KMgRhH6 [F-43m] / DFT (PBEsol) / average volume per atom 10.2 Å3/atom